First-principles data

C2H3N3 binding to [Cu(H2O)6]²⁺ in water (giving [Cu(C2H3N3)(H2O)5]²⁺ + H2O) (ligand, in any protonation state: 1,2,4-triazole) was studied in ωB97M-V/C-PCM//B3LYP-D4 with no outer waters (remark: the same calculation in ωB97M-V/SMD missed its lab check), where its log K for binding at 25 °C equals 6.0.
[Au(H2O)4]³⁺ + NH3 ⇌ [Au(NH3)(H2O)3]³⁺ + H2O in water was studied in ωB97M-V/SMD//B3LYP-D4 with 12 explicit outer waters plus a DLPNO-CCSD(T) correction found without them (remark: the same calculation in ωB97M-V/SMD missed its lab check; the method's mean absolute error on like measurements is 2.3 log units), where its log K for binding at 25 °C equals 16.1.
Within ωB97M-V/SMD//B3LYP-D4 with no outer waters, the reaction [PdCl(H2O)3]⁺ + Cl⁻ ⇌ [PdCl2(H2O)2] + H2O in aqueous solution (remark: this method missed its lab check; the method's mean absolute error on like measurements is 8.1 log units) is found to have a log K for binding at 25 °C of 13.6 and a standard Gibbs free energy of reaction at 25 °C of -77.7 kJ mol⁻¹.
the aqueous-phase ligand substitution [MnCl2(H2O)4] + Cl⁻ → [MnCl3(H2O)2]⁻ + 2 H2O was studied in r2SCAN-D4/SMD//B3LYP-D4 with no outer waters (remark: the same calculation in ωB97M-V/SMD missed its lab check; the method's mean absolute error on like measurements is 8.8 log units), where its log K for binding at 25 °C equals 7.2.
Within PBE0-D3(BJ)/SMD//B3LYP-D4 with no outer waters, the reaction [ZnF(H2O)5]⁺ + F⁻ ⇌ [ZnF2(H2O)4] + H2O in aqueous solution (remark: the same calculation in ωB97M-V/SMD missed its lab check; the method's mean absolute error on like measurements is 8.8 log units) is found to have a log K for binding at 25 °C of 11.2.
Within ωB97M-V/C-PCM//B3LYP-D4 with no outer waters, the formation of [Sr(NH2OH)(H2O)7]²⁺ from [Sr(H2O)9]²⁺ and NH2OH with release of 2 H2O in aqueous solution (ligand, in any protonation state: hydroxylamine) (remark: the same calculation in ωB97M-V/SMD missed its lab check) is found to have a log K for binding at 25 °C of -1.8.
the complexation reaction [ZnCl2(H2O)2] + Cl⁻ ⇌ [ZnCl3(H2O)]⁻ + H2O in aqueous solution was studied in ωB97M-V/SMD//B3LYP-D4 with 12 explicit outer waters (remark: this method missed its lab check; the method's mean absolute error on like measurements is 1.8 log units), where its log K for binding at 25 °C equals -1.7 and its standard Gibbs free energy of reaction at 25 °C equals 9.7 kJ mol⁻¹.
[Y(H2O)8]³⁺(aq) + C3H2O4²⁻(aq) ⇌ [Y(C3H2O4)(H2O)5]⁺(aq) + 3 H2O (ligand, in any protonation state: malonate) was studied in DLPNO-CCSD(T)/CBS//B3LYP-D4 plus ωB97M-V/SMD solvation with no outer waters (remark: the same calculation in ωB97M-V/SMD missed its lab check; the method's mean absolute error on like measurements is 9.5 log units), where its log K for binding at 25 °C equals 17.3.
Within ωB97M-V/C-PCM//B3LYP-D4 with no outer waters, the aqueous equilibrium [Fe(H2O)6]²⁺ + F⁻ ⇌ [FeF(H2O)5]⁺ + H2O (remark: the same calculation in ωB97M-V/SMD missed its lab check) is found to have a log K for binding at 25 °C of 16.9.
the aqueous equilibrium [In(NH3)3(H2O)3]³⁺ + NH3 ⇌ [In(NH3)4(H2O)2]³⁺ + H2O was studied in ωB97M-V/C-PCM//B3LYP-D4 with no outer waters (remark: the same calculation in ωB97M-V/SMD missed its lab check), where its log K for binding at 25 °C equals 7.5.
the conversion of [Fe(H2O)6]²⁺ to dissolved [Fe(C4H4O6)(H2O)3] in water with uptake of one C4H4O6²⁻ and loss of 3 H2O (ligand, in any protonation state: L-tartrate) was studied in PBE0-D3(BJ)/SMD//B3LYP-D4 with 12 explicit outer waters (remark: the same calculation in ωB97M-V/SMD missed its lab check; the method's mean absolute error on like measurements is 2.2 log units), where its log K for binding at 25 °C equals 8.9.
Within PBE0-D3(BJ)/SMD//B3LYP-D4 with no outer waters, the aqueous equilibrium [Mg(H2O)6]²⁺ + C4H4O6²⁻ ⇌ [Mg(C4H4O6)(H2O)5] + H2O (ligand, in any protonation state: L-tartrate) (remark: the same calculation in ωB97M-V/SMD missed its lab check; the method's mean absolute error on like measurements is 8.8 log units) is found to have a log K for binding at 25 °C of 7.6.
Within ωB97M-V/SMD//B3LYP-D4 with no outer waters, [Cr(H2O)6]³⁺ + C3H4N2 ⇌ [Cr(C3H4N2)(H2O)5]³⁺ + H2O in water (ligand, in any protonation state: imidazole) (remark: this method missed its lab check; the method's mean absolute error on like measurements is 8.1 log units) is found to have a log K for binding at 25 °C of 6.6 and a standard Gibbs free energy of reaction at 25 °C of -37.9 kJ mol⁻¹.
Within LC-ωPBE-D3(BJ)/SMD//B3LYP-D4 with no outer waters, the aqueous-phase complex formation equilibrium [Ru(H2O)6]³⁺ + HS⁻ ⇄ [Ru(HS)(H2O)5]²⁺ + H2O (ligand, in any protonation state: sulfide) (remark: the same calculation in ωB97M-V/SMD missed its lab check; the method's mean absolute error on like measurements is 8.8 log units) is found to have a log K for binding at 25 °C of 27.5.
the aqueous equilibrium [Ag(H2O)5]⁺ + C2H2N3⁻ ⇌ [Ag(C2H2N3)(H2O)] + 4 H2O (ligand, in any protonation state: 1,2,4-triazole) was studied in r2SCAN-D4/SMD//B3LYP-D4 with no outer waters (remark: the same calculation in ωB97M-V/SMD missed its lab check; the method's mean absolute error on like measurements is 8.8 log units; a structure keeps a stray imaginary mode), where its log K for binding at 25 °C equals 12.2.
the aqueous-phase complex formation equilibrium [In(H2O)6]³⁺ + C3H3N2⁻ ⇄ [In(C3H4N2)(OH)(H2O)4]²⁺ + H2O (ligand, in any protonation state: imidazole) was studied in ωB97M-V/C-PCM//B3LYP-D4 with no outer waters (remark: the same calculation in ωB97M-V/SMD missed its lab check), where its log K for binding at 25 °C equals 34.9.
Within PBE0-D3(BJ)/SMD//B3LYP-D4 with 12 explicit outer waters, the aqueous-phase complex formation equilibrium [Ga(H2O)6]³⁺ + C3H3N2⁻ ⇄ [Ga(C3H4N2)(OH)(H2O)4]²⁺ + H2O (ligand, in any protonation state: imidazole) (remark: the same calculation in ωB97M-V/SMD missed its lab check; the method's mean absolute error on like measurements is 2.2 log units) is found to have a log K for binding at 25 °C of 17.4.
Within PBE0-D3(BJ)/SMD//B3LYP-D4 with 12 explicit outer waters, [Cu(H2O)4]⁺(aq) + C3H6NO2⁻(aq) ⇌ [Cu(C3H6NO2)(H2O)](aq) + 3 H2O (ligand, in any protonation state: β-alaninate) (remark: the same calculation in ωB97M-V/SMD missed its lab check; the method's mean absolute error on like measurements is 2.2 log units) is found to have a log K for binding at 25 °C of 7.6.
Within DLPNO-CCSD(T)/CBS//B3LYP-D4 plus ωB97M-V/SMD solvation with no outer waters, NH3 binding to [Ru(NH3)4(H2O)2]²⁺ in water (giving [Ru(NH3)5(H2O)]²⁺ + H2O) (remark: the same calculation in ωB97M-V/SMD missed its lab check; the method's mean absolute error on like measurements is 9.5 log units) is found to have a log K for binding at 25 °C of 7.0.
Within ωB97M-V/SMD//B3LYP-D4 with 12 explicit outer waters plus a DLPNO-CCSD(T) correction found without them, Cl⁻ coordination to aqueous [BiCl(H2O)7]²⁺ forming [BiCl2(H2O)6]⁺ and releasing H2O (remark: the same calculation in ωB97M-V/SMD missed its lab check; the method's mean absolute error on like measurements is 2.3 log units) is found to have a log K for binding at 25 °C of 2.2.
the formation of [Co(C2H8N2)(H2O)4]²⁺ from [Co(H2O)6]²⁺ and C2H8N2 with release of 2 H2O in aqueous solution (ligand, in any protonation state: ethylenediamine) was studied in LC-ωPBE-D3(BJ)/SMD//B3LYP-D4 with no outer waters (remark: the same calculation in ωB97M-V/SMD missed its lab check; the method's mean absolute error on like measurements is 8.8 log units), where its log K for binding at 25 °C equals 14.5.
Within PBE0-D3(BJ)/SMD//B3LYP-D4 with 12 explicit outer waters, the ligand substitution [Au(H2O)2]⁺ + C6H4N3⁻ → [Au(C6H4N3)(H2O)] + H2O in aqueous solution (ligand, in any protonation state: benzotriazole) (remark: the same calculation in ωB97M-V/SMD missed its lab check; the method's mean absolute error on like measurements is 2.2 log units) is found to have a log K for binding at 25 °C of 14.1.
Within PBE0-D3(BJ)/SMD//B3LYP-D4 with 12 explicit outer waters, F⁻ binding to [Mo(H2O)6]³⁺ in water to give [MoF(H2O)5]²⁺ and H2O (remark: the same calculation in ωB97M-V/SMD missed its lab check; the method's mean absolute error on like measurements is 2.2 log units) is found to have a log K for binding at 25 °C of 4.4.
Within ωB97M-V/SMD//B3LYP-D4 with 12 explicit outer waters plus a DLPNO-CCSD(T) correction found without them, the aqueous equilibrium [Ga(H2O)6]³⁺ + HS⁻ ⇌ [Ga(HS)(H2O)5]²⁺ + H2O (ligand, in any protonation state: sulfide) (remark: the same calculation in ωB97M-V/SMD missed its lab check; the method's mean absolute error on like measurements is 2.3 log units) is found to have a log K for binding at 25 °C of 7.4.
Within r2SCAN-D4/SMD//B3LYP-D4 with 12 explicit outer waters, the complexation equilibrium [NiCl3(H2O)3]⁻(aq) + Cl⁻(aq) ⇌ [NiCl4(H2O)2]²⁻(aq) + H2O (remark: the same calculation in ωB97M-V/SMD missed its lab check; the method's mean absolute error on like measurements is 1.9 log units; a species may have a lower form) is found to have a log K for binding at 25 °C of -3.2.
the aqueous equilibrium [Fe(H2O)6]²⁺ + C6H5N3 ⇌ [Fe(C6H5N3)(H2O)5]²⁺ + H2O (ligand, in any protonation state: benzotriazole) was studied in PBE0-D3(BJ)/SMD//B3LYP-D4 with no outer waters (remark: the same calculation in ωB97M-V/SMD missed its lab check; the method's mean absolute error on like measurements is 8.8 log units), where its log K for binding at 25 °C equals 0.6.
the aqueous equilibrium [Co(SO4)(H2O)5] + SO4²⁻ ⇌ [Co(SO4)2(H2O)4]²⁻ + H2O (ligand, in any protonation state: sulfate) was studied in PBE0-D3(BJ)/SMD//B3LYP-D4 with 12 explicit outer waters (remark: the same calculation in ωB97M-V/SMD missed its lab check; the method's mean absolute error on like measurements is 2.2 log units), where its log K for binding at 25 °C equals 2.8.
Within ωB97M-V/C-PCM//B3LYP-D4 with no outer waters, the aqueous equilibrium [CoCl4(H2O)2]⁻ + Cl⁻ ⇌ [CoCl5(H2O)]²⁻ + H2O (remark: the same calculation in ωB97M-V/SMD missed its lab check; a closed shell was kept, though an open one is lower; a structure keeps a stray imaginary mode; a species may have a lower form) is found to have a log K for binding at 25 °C of -1.4.
Within r2SCAN-D4/SMD//B3LYP-D4 with 12 explicit outer waters, the complexation equilibrium [RuF5(H2O)]⁻(aq) + F⁻(aq) ⇌ [RuF6]²⁻(aq) + H2O (remark: the same calculation in ωB97M-V/SMD missed its lab check; the method's mean absolute error on like measurements is 1.9 log units) is found to have a log K for binding at 25 °C of -3.3.
Within r2SCAN-D4/SMD//B3LYP-D4 with no outer waters, [Au(NH3)2(H2O)2]³⁺ + NH3 ⇌ [Au(NH3)3(H2O)]³⁺ + H2O in water (remark: the same calculation in ωB97M-V/SMD missed its lab check; the method's mean absolute error on like measurements is 8.8 log units) is found to have a log K for binding at 25 °C of 17.2.
Within ωB97M-V/C-PCM//B3LYP-D4 with no outer waters, the aqueous complexation reaction [Al(H2O)6]³⁺ + C5H7O2⁻ = [Al(C5H7O2)(H2O)4]²⁺ + 2 H2O (ligand, in any protonation state: acetylacetonate) (remark: the same calculation in ωB97M-V/SMD missed its lab check) is found to have a log K for binding at 25 °C of 33.3.
Within ωB97M-V/C-PCM//B3LYP-D4 with no outer waters, the aqueous-phase ligand exchange [Zn(H2O)6]²⁺ + C6H5O7³⁻ → [Zn(C6H5O7)(H2O)3]⁻ + 3 H2O (ligand, in any protonation state: citrate) (remark: the same calculation in ωB97M-V/SMD missed its lab check) is found to have a log K for binding at 25 °C of 28.1.